Task: estimate the DFT (r2SCAN) result for the point defect S_{i} in m-zirconia (in the lowest-energy configuration along its migration path) (remark: a rival form or path lies close; not checked against measurements).
Answer: relaxation volume for q = +2, EF at the VBM 9.7 Å^3 and charge-state +2 relaxation volume, Fermi level pinned to the conduction band edge 10.0 Å^3

Q: What does HSE06 ΔSCF on r²SCAN+rVV10 geometries give for a Hf atom (in C12H33HfN4; bonded to 4 N, and to 2 O of the surface) of reacted Hf(NEtMe)4 (turned into C12H33HfN4 (with H from the slab, on O)) on amorphous HfO2 with 6.7 OH per nm² (coverage 0.42 per nm²) (remark: not checked against measurements; one small patch, and a learned potential made the glass; other products may be lower; less sure for a transition metal in a compound)?
A: The Hf 4f7/2 binding energy shift relative to Hf bonded to 4 N in gas-phase Hf(NEtMe)4 is -0.41 eV.

Task: estimate the r²SCAN on HSE06 geometries result for the C_{N}–C_{N} center in aluminum nitride (charge +1, spin 1/2, about Cs symmetry, nucleus: Al with 2 N at 1.82 Å and 2 C at 1.87 to 1.97 Å, 1.87 Å from the atom with the most spin) (remark: this charge is never the stable one).
Answer: e²qQ/h of ²⁷Al 15.7 MHz and spin density integrated over the atom's Voronoi cell -0.003 electrons

Task: estimate the DFT (LDA) result for wz-ZnO with Sc and compensating vacancies on 8.33% and 4.17% of the cation lattice sites, respectively (unstressed, one Zn42Sc4O48 SQS, uniform polarity inversion across the flat-layer hexagonal state) (remark: the same calculation in r2SCAN+rVV10 missed its lab check; real films switch at far lower fields).
Answer: theoretical intrinsic coercivity from the steepest slope of the polarization-reversal path, forward 11.4 MV/cm and intrinsic Ec from the steepest slope of the path (backward) 11.4 MV/cm

Task: estimate the hybrid DFT (HSE06) result for Ga_As near the Al2O3/cation-terminated In0.5Ga0.5As(001) interface (within the In0.5Ga0.5As layer, 0.7 Å from its lower (001) face (cation-terminated) adjoining Al2O3 at interface 2, first shell 2 Ga + 2 In) (remark: one site in one model; its depth differs with its charge).
Answer: net spin moment of the cell at charge -2 0.00 μ_B, distance from the Ga atom to its nearest bonded neighbour, Ga, charge state -2 2.417 angstrom and IAO charge of the Ga atom, charge state -2 -0.47 e

Q: What does HSE06 on r²SCAN geometries give for an O atom (neighbours Ga at 1.85 Å (which has 4 O), Zn at 1.86 Å (3 O), Zn at 1.92 Å (4 O); 3.38 Å from the defect) at an O vacancy holding one H (charge +1; as H on metal; the missing O was bonded to 2 In and 1 Zn; nearest metals In at 2.1 Å, Zn at 2.5 Å, Zn at 2.6 Å, In at 2.7 Å and Zn at 3.2 Å) in amorphous In-Ga-Zn oxide (In:Ga:Zn = 2:1:2) (remark: such values missed their lab check; a learned potential made the glass)?
A: The ¹⁷O quadrupole coupling C_Q (eQV_zz/h) is 4.68 MHz and the asymmetry ηQ of the quadrupole coupling tensor is 0.34.

Q: What does r²SCAN+rVV10 give for Sc-substituted polar orthorhombic Hf0.75Zr0.25O2 with Sc on 12.5% of cation sites and 3.12% of the O sites vacant to compensate it (no applied stress, random alloy modelled by one Hf21Zr7Sc4O62 SQS, single-domain, axis convention: 1 the longest axis, 3 parallel to P on the fluorite-referenced branch)?
A: The clamped-ion elastic stiffness constant c33 is 449 GPa.

Q: What does r²SCAN+rVV10 on rev-vdW-DF2 geometries give for an ordered monolayer of the phosphonic acid C6H6F9O3P (R-PO(OH)2 → RPO3H* + H*, R = 1H,1H,2H,2H-perfluorohexyl, H* on a surface anion) on adsorbate-free rutile-type TiO2(110) (3.49 molecules/nm², 2 per cell) (remark: not checked against measurements; sensitive to the slab's thickness; protons moved, so the layer isn't quite the equation's product)?
A: The reaction energy per molecule relative to the uncoated surface and gas-phase molecules (negative = favorable) is -2.95 eV.